At the r2SCAN meta-GGA level, Br at the Te position (Br$_{Te}$) in orthorhombic AgAlSTe [I2$_{1}$2$_{1}$2$_{1}$] (1 in every 8 substituted) shows a substitutional energy of 0.74 eV.
At the r²SCAN+SOC level, Pb at the Ru position (Pb$_{Ru}$) in C54 RuAl$_{2}$ (1 in every 8 substituted) (remark: doubtful: it includes the strain energy of another functional's geometry) shows a substitutional energy of 6.68 eV.
According to GGA-PBEsol, Si at the Al position (Si$_{Al}$) in hexagonal TiW$_{2}$AlC$_{2}$ [P6$_{3}$/mmc] (1 in every 8 substituted) has a substitutional energy of 0.54 eV.
At the PET-OMat-S (machine-learned potential) level, La at the Eu position (La$_{Eu}$) in tetragonal EuFe$_{2}$Si$_{2}$ [I4/mmm] (1 in every 5 substituted) shows a substitutional energy of -0.49 eV.
According to r²SCAN+D3(BJ)-ATM+SOC, Hg substituting for Zn in stannite CuZn2InS4 [I-42m] (1 in 8) has a substitutional energy of 1.54 eV.
At the GGA-PBEsol level, Hf at the Ti position (Hf$_{Ti}$) in B19 TiAu (1 in every 16 substituted) shows a substitutional energy of -0.03 eV.
At the HSE06 hybrid DFT level, Lu at the Sn position (Lu$_{Sn}$) in trigonal IrSn [P$\bar{3}$m1] (1 in every 18 substituted) shows a substitutional energy of -0.81 eV.
At the r2SCAN meta-GGA level, Mn at the Co position (Mn$_{Co}$) in orthorhombic Y$_{4}$CoCu$_{3}$ [Pmm2] (1 in every 4 substituted) shows a substitutional energy of -0.29 eV.
At the GGA-PBEsol level, Sc at the Al position (Sc$_{Al}$) in beta1-Cu$_{3}$Al [Fm$\bar{3}$m] (1 in every 8 substituted) shows a substitutional energy of 0.44 eV.
According to SOGGA11, Hf at the vanadium position (Hf$_{V}$) in tetragonal VW$_{2}$B$_{2}$ [P4/mbm] (1 in every 6 substituted) (remark: doubtful: it includes the strain energy of another functional's geometry) has a substitutional energy of 1.22 eV.
According to HSE06 hybrid DFT, Ag substituting for Mo (site 1 of 2) in δ-MoN [P63mc] (1 in 16) has a substitutional energy of 4.66 eV.
At the GGA-PBEsol level, Cl at the O position (Cl$_{O}$) (4-fold site) in rhombohedral TiTa$_{3}$O$_{6}$ [R$\bar{3}$] (1 in every 24 substituted) shows a substitutional energy of 3.86 eV.
According to r2SCAN meta-GGA, N at the P position (N$_{P}$) (site 1 of 5) in monoclinic InGa$_{7}$P$_{5}$As$_{3}$ [Pm] (1 in every 10 substituted) has a substitutional energy of 1.65 eV.
According to vdW-DF3-opt1, Ge at the Ga position (Ge$_{Ga}$) in monoclinic Sr$_{3}$Ga$_{2}$P$_{4}$ [C2/c] (1 in every 8 substituted) (remark: doubtful: it includes the strain energy of another functional's geometry) has a substitutional energy of 1.22 eV.
According to HSE06 hybrid DFT, Sn at the Ga position (Sn$_{Ga}$) in trigonal Co$_{2}$Ga$_{2}$Ge [P$\bar{3}$m1] (1 in every 12 substituted) (remark: doubtful: it includes the strain energy of another functional's geometry) has a substitutional energy of 0.46 eV.
According to rVV10, S substituting for Se (site 1 of 4) in In3GaSe4 [P-6m2] (1 in 24) has a substitutional energy of -0.19 eV.
According to r2SCAN meta-GGA, As at the Si position (As$_{Si}$) in ThCr2Si2-type GdIr$_{2}$Si$_{2}$ (1 in every 10 substituted) (remark: not the ground state) has a substitutional energy of 1.03 eV.
At the MACE-MPA-0 (machine-learned potential) level, Hf at the Ti position (Hf$_{Ti}$) (next to 2 Ge, 2 Mo, 3 Si and 4 Ti) in monoclinic Ti$_{5}$Mo$_{5}$Ge$_{3}$Si$_{3}$ [Cm] (1 in every 10 substituted) shows a substitutional energy of 0.12 eV.
According to MACE-MPA-0 (machine-learned potential), Ge at the Al position (Ge$_{Al}$) (site 3 of 4) in rhombohedral Al$_{2}$PAs [R3] (1 in every 16 substituted) has a substitutional energy of 0.79 eV.
According to GGA-PBEsol, Mo substituting for Sb in CdSb2O6 [P-31m] (1 in 6) has a substitutional energy of -0.90 eV.
At the GGA-PBEsol level, Ru at the Fe position (Ru$_{Fe}$) in monoclinic LiFeSn$_{2}$O$_{6}$ [C2/c] (1 in every 4 substituted) (remark: not the ground state) shows a substitutional energy of 1.53 eV.
At the r²SCAN+D3(BJ) level, H at the O position (H$_{O}$) in hexagonal Bi$_{3}$Se$_{3}$O [P6$_{3}$/m] (1 in every 4 substituted) shows a substitutional energy of 3.56 eV.
According to PET-OMat-S+D3(BJ) (machine-learned potential), Ta at the Nb position (Ta$_{Nb}$) (6-fold site) in triclinic LuAlNb$_{2}$O$_{8}$ [P1] (1 in every 6 substituted) has a substitutional energy of -1.09 eV.
At the GGA-PBEsol level, C at the B position (C$_{B}$) in orthorhombic Ta$_{5}$GaB$_{2}$ [Fmmm] (1 in every 8 substituted) shows a substitutional energy of 0.80 eV.
At the GGA-PBEsol level, Au at the Cu position (Au$_{Cu}$) (5-fold site) in orthorhombic Sr$_{2}$AgCu$_{3}$P$_{4}$ [C222] (1 in every 9 substituted) shows a substitutional energy of 0.29 eV.
At the r2SCAN meta-GGA level, Ta at the Ca position (Ta$_{Ca}$) (next to 6 Ge) in hexagonal CaInGe [P6$_{3}$/mmc] (1 in every 12 substituted) shows a substitutional energy of 3.89 eV.
At the r²SCAN+SOC level, Zn substituting for Nb in Nb [Im-3m] (1 in 32) shows a substitutional energy of 0.03 eV.
According to PET-OMat-S (machine-learned potential), Pd at the Cd position (Pd$_{Cd}$) in wurtz-stannite Cu$_{2}$CdSiS$_{4}$ (1 in every 4 substituted) has a substitutional energy of 1.44 eV.
According to MS0, Ni at the Ta position (Ni$_{Ta}$) in trigonal TaB$_{2}$ [P$\bar{3}$m1] (1 in every 18 substituted) (remark: doubtful: it includes the strain energy of another functional's geometry) has a substitutional energy of 0.89 eV.
According to r2SCAN meta-GGA, Ni at the Rh position (Ni$_{Rh}$) in tetragonal Rh$_{2}$PdSb [I4/mmm] (1 in every 16 substituted) has a substitutional energy of 0.24 eV.
At the r²SCAN+SOC level, Mg substituting for In in PdAu2In [I-4m2] (1 in 8) shows a substitutional energy of -0.87 eV.
At the HSE06 hybrid DFT level, Ca substituting for Yb (9-fold site) in Yb5Ag3 [Fmmm] (1 in 20) (remark: doubtful: it includes the strain energy of another functional's geometry) shows a substitutional energy of -0.14 eV.